LAK ΔSCF on r2SCAN geometries predicts that a Zn atom (neighbours O at 1.97, 1.99, 2.06 and 2.19 Å; H at 1.68 Å; nearest metal Zn at 2.75 Å; 1.68 Å from the defect) at interstitial H (charge -1; as H on metal; nearest metals Zn at 1.7 Å, Zn at 1.8 Å, In at 2.2 Å, Zn at 2.5 Å and In at 3.2 Å) in amorphous InGaZnO4 (a-InGaZnO4) (remark: not checked against measurements; a learned potential made the glass; usually not the lowest form at this charge; without the cell's charged background, about 0.2 eV higher per unit of positive charge) has a core-level Zn 2p binding-energy shift (relative to its element's mean in the defect-free film) of 0.12 eV.